Task: estimate the PBE result for tetragonal CsPbI₂Cl (P4/mmm) (remark: doubtful: the cell and its end members may not have kept one structure).
Answer: excess enthalpy over a mechanical mixture of Pm3̄m CsPbCl₃ and Pm3̄m CsPbI₃ 5.841 meV per atom

Q: What does HSE06 give for tetragonal CsPbICl₂ (P4/mmm) (remark: doubtful: it includes the strain energy of another functional's geometry)?
A: The excess enthalpy over a mechanical mixture of Pm3̄m CsPbCl₃ and Pm3̄m CsPbI₃ is 9.303 meV per atom.